CdAl4Sb4S (space group Cm) was studied in r²SCAN+rVV10, where its density equals 4.36 g/cm^3, its energy relative to competing phases equals 18 meV/atom and its cohesive energy equals 3.42 eV/atom. Cd4BeTe5 (space group Imm2) was studied in r²SCAN+rVV10, where its density equals 5.72 g/cm^3, its energy relative to competing phases equals 25 meV/atom and its cohesive energy equals 2.65 eV/atom. As measured, GdAl (Pm-3m) has a density of 5.937 g/cm³ (cubic, X-ray density). CsCl-type GdAl was studied in r2SCAN meta-GGA, where its density equals 6.37 g/cm^3, its energy relative to competing phases equals 71 meV/atom, its cohesive energy equals 4.21 eV/atom and its density of states at the Fermi level equals 0.20 per eV per atom. Within r2SCAN meta-GGA, Cr3MnAl2 (space group P4/mmm) is found to have a density of 5.50 g/cm^3, an energy relative to competing phases of 57 meV/atom, a cohesive energy of 3.62 eV/atom and a density of states at the Fermi level of 0.38 per eV per atom.